Calculated properties

Within GGA-PBEsol, a (11-20) slab of ordered AlAs0.5Sb0.5 [No. 156] (slab thickness = 10.4 Å) is found to have an electron affinity (EA) of 4.03 eV.